At the harmonic transition-state theory on RPBE//rev-vdW-DF2 level, the reaction Ru(C6H6)(chd)* → Ru(cyclo[CCHCHCHCHCH])(chd)* + H* on Ru(0001) precovered with 3.8 NH per nm² (1.59 nm² cell, chd: 1,3-cyclohexadiene) (remark: may be too fast, as any rise to the separated fragments isn't counted; the reactant is unbound in this method, so this means little) shows a base-10 logarithm of the forward reaction rate constant in s⁻¹ at 200 °C of 9.2, a base-10 logarithm of the forward reaction rate constant in s⁻¹ at 300 °C of 9.9 and a base-10 logarithm of the forward reaction rate constant in s⁻¹ at 400 °C of 10.4. According to harmonic transition-state theory on r2SCAN+rVV10//rev-vdW-DF2, the reaction of adsorbed RuCl₄ with adsorbed SiH₃ to form adsorbed RuCl₃ and SiH₃Cl on CsCl-type RuSi(110) with mixed Ru/Si termination (remark: the same calculation in rev-vdW-DF2 missed its lab check on barriers; the saddle is only one stage's, and another may be higher; DFT didn't follow the whole path) has a log10 of the site-normalized forward rate constant in s⁻¹ at unit coverages, 200 °C of 7.7, a log10 of the site-normalized forward rate constant in s⁻¹ at unit coverages, 300 °C of 8.6, a log10 of the site-normalized forward rate constant in s⁻¹ at unit coverages, 400 °C of 9.3 and a base-10 logarithm of the per-site reverse rate constant in s⁻¹ at 300 °C and unit coverages of 5.2. At the harmonic transition-state theory on rev-vdW-DF2 level, HCOOH(ads) → HCO(ads) + OH(ads) on F-covered Mo(110), initial F coverage 7.1 atoms nm⁻² (periodic surface cell of 1.12 square nanometres) (remark: this method missed its lab check on clean surfaces' barriers; the layer rearranges into a higher form than its reference, and a lower one may exist; the barrier may be too high, as the path starts above the reactants' lowest state) shows a base-10 logarithm of the forward reaction rate constant in s⁻¹ at 200 °C of 8.6, a base-10 logarithm of the forward reaction rate constant in s⁻¹ at 300 °C of 9.5, a base-10 logarithm of the forward reaction rate constant in s⁻¹ at 400 °C of 10.1 and a base-10 logarithm of the per-site reverse rate constant in s⁻¹ at 300 °C and unit coverages of -1.4. According to harmonic transition-state theory on r2SCAN+rVV10//rev-vdW-DF2, bond scission in adsorbed CH$_{2}$NH$_{2}$ yielding CHNH$_{2}$* + H* on the Si/Ti-terminated (131) plane of the C54 polymorph of TiSi$_{2}$ (Miller indices for a < b < c) (remark: the same calculation in rev-vdW-DF2 missed its lab check on barriers) has a base-10 logarithm of the forward reaction rate constant in s⁻¹ at 200 °C of 4.7, a base-10 logarithm of the forward reaction rate constant in s⁻¹ at 300 °C of 6.1, a base-10 logarithm of the forward reaction rate constant in s⁻¹ at 400 °C of 7.1 and a base-10 logarithm of the per-site reverse rate constant in s⁻¹ at 300 °C and unit coverages of 6.2. At the harmonic transition-state theory on rev-vdW-DF2 level, the reaction cyclo[CCHCH(O)CHCH]* + O* → cyclo[CCCH(O)CHCH]* + OH* on Ir(211) (remark: this method missed its lab check on barriers) shows a log10 of the site-normalized forward rate constant in s⁻¹ at unit coverages, 200 °C of -1.3, a log10 of the site-normalized forward rate constant in s⁻¹ at unit coverages, 300 °C of 1.2, a log10 of the site-normalized forward rate constant in s⁻¹ at unit coverages, 400 °C of 3.0 and a base-10 logarithm of the per-site reverse rate constant in s⁻¹ at 300 °C and unit coverages of 0.7. At the harmonic transition-state theory on optB88-vdW//rev-vdW-DF2 level, NbI$_{5}$* + SiH$_{3}$* → NbI$_{4}$* + SiH$_{3}$I* on NbSi$_{2}$(10-12) (Si termination) (remark: the same calculation in rev-vdW-DF2 missed its lab check on barriers; only an estimate, as no saddle converged) shows a log10 of the site-normalized forward rate constant in s⁻¹ at unit coverages, 200 °C of 2.9, a log10 of the site-normalized forward rate constant in s⁻¹ at unit coverages, 300 °C of 4.6 and a log10 of the site-normalized forward rate constant in s⁻¹ at unit coverages, 400 °C of 5.8. According to harmonic transition-state theory on rev-vdW-DF2, the elementary step CH$_{4}$* → CH$_{3}$* + H* on CH$_{3}$-precovered Rh(111) (6.0 CH$_{3}$/nm²) (periodic surface cell of 1.01 square nanometres) (remark: this method missed its lab check on clean surfaces' barriers; the search may have missed a lower arrangement of the layer) has a base-10 logarithm of the forward reaction rate constant in s⁻¹ at 200 °C of 3.1, a base-10 logarithm of the forward reaction rate constant in s⁻¹ at 300 °C of 4.3, a base-10 logarithm of the forward reaction rate constant in s⁻¹ at 400 °C of 5.2, a base-10 logarithm of the per-site reverse rate constant in s⁻¹ at 300 °C and unit coverages of 7.9 and a log10 of the reactive uptake coefficient at 300 °C, excluding site blocking by the layer of -6.7. According to harmonic transition-state theory on optB88-vdW//rev-vdW-DF2, the reaction Ni(CH2CHCH2)(Cp)* + H* → Ni(CH2CHCH2)* + CpH* on Ni/Si-terminated NiSi(111) (remark: the same calculation in rev-vdW-DF2 missed its lab check on barriers; the path may rise further; the barrier may be far too high, as the path may not begin at the reactant's lowest pose; only an estimate, as no saddle converged) has a log10 of the site-normalized forward rate constant in s⁻¹ at unit coverages, 200 °C of -5.0, a log10 of the site-normalized forward rate constant in s⁻¹ at unit coverages, 300 °C of -1.8, a log10 of the site-normalized forward rate constant in s⁻¹ at unit coverages, 400 °C of 0.4 and a base-10 logarithm of the per-site reverse rate constant in s⁻¹ at 300 °C and unit coverages of -15.7. According to harmonic transition-state theory on rev-vdW-DF2, the reaction cyclo[CH2CHCHCHCHCH]* → C6H6* + H* on N/Ti-terminated TiN(100) (remark: this method missed its lab check on barriers) has a base-10 logarithm of the forward reaction rate constant in s⁻¹ at 200 °C of 7.1, a base-10 logarithm of the forward reaction rate constant in s⁻¹ at 300 °C of 8.3, a base-10 logarithm of the forward reaction rate constant in s⁻¹ at 400 °C of 9.1 and a base-10 logarithm of the per-site reverse rate constant in s⁻¹ at 300 °C and unit coverages of 8.1. At the harmonic transition-state theory on optB88-vdW//rev-vdW-DF2 level, the reaction Al(C2H5)2Cl* → Al(C2H5)Cl* + C2H5* on Al-terminated Al3Ta(110) (remark: the same calculation in rev-vdW-DF2 missed its lab check on barriers; no saddle was found on the path) shows a base-10 logarithm of the forward reaction rate constant in s⁻¹ at 200 °C of 11.8, a base-10 logarithm of the forward reaction rate constant in s⁻¹ at 300 °C of 12.3, a base-10 logarithm of the forward reaction rate constant in s⁻¹ at 400 °C of 12.6, a base-10 logarithm of the per-site reverse rate constant in s⁻¹ at 300 °C and unit coverages of 13.1 and a log10 of the probability of reaction per surface impingement from the gas at 300 °C of 0.0. According to harmonic transition-state theory on rev-vdW-DF2, CH$_{3}$NCH* → CH$_{3}$N* + CH* on the Si-terminated (10-11) surface of hexagonal MoSi$_{2}$ (remark: this method missed its lab check on barriers; the barrier may be too low, as DFT didn't follow the whole path) has a base-10 logarithm of the forward reaction rate constant in s⁻¹ at 200 °C of 1.9, a base-10 logarithm of the forward reaction rate constant in s⁻¹ at 300 °C of 3.9, a base-10 logarithm of the forward reaction rate constant in s⁻¹ at 400 °C of 5.3 and a base-10 logarithm of the per-site reverse rate constant in s⁻¹ at 300 °C and unit coverages of 0.6. According to harmonic transition-state theory on rev-vdW-DF2, the reaction HCl* → Cl* + H* on Al-terminated γ-TiAl(110) (remark: this method missed its lab check on barriers) has a base-10 logarithm of the forward reaction rate constant in s⁻¹ at 200 °C of 11.9, a base-10 logarithm of the forward reaction rate constant in s⁻¹ at 300 °C of 11.9, a base-10 logarithm of the forward reaction rate constant in s⁻¹ at 400 °C of 11.9, a base-10 logarithm of the per-site reverse rate constant in s⁻¹ at 300 °C and unit coverages of -1.3 and a log10 of the probability of reaction per surface impingement from the gas at 300 °C of -0.3.